Calculations on tetragonal AgO4I [I-42m] (-1% biaxial strain in the (001) plane) with vdW-DF yield a lowest optical phonon at the zone centre (negative if imaginary) of 61.82 cm⁻¹.
Calculations on cubic PbZrBa2O6 [Fm-3m] (+2% biaxial strain in the (111) plane) with GGA-PBEsol yield a lowest optical phonon at the zone centre (negative if imaginary) of -103.0 cm⁻¹, a mean electronic relative permittivity of 5.297, a long-wavelength refractive index (mean over directions) of 2.301 and a birefringence (extraordinary less ordinary index) of -0.027.
With SevenNet-0 (machine-learned potential), we obtain for Ba2TiRuO6 [Fm-3m] a lowest optical phonon at the zone centre (negative if imaginary) of 111.2 cm⁻¹.
Calculations on tetragonal cadmium tin diphosphide (CdSnP2) [I-42d] (on the lattice of ZnSnP2) with GGA-PBEsol yield a lowest optical phonon at the zone centre (negative if imaginary) of 27.04 cm⁻¹.